Calculated properties

compound; symmetry; system; functional; result
trigonal Ba2NiF6; P-3m1; -; r²SCAN; net moment 0.22 μB per atom
tetragonal Au2ZnAt4(101) slab; I-42m; film thickness 17.1 Å; r²SCAN; calculated band gap 1.04 eV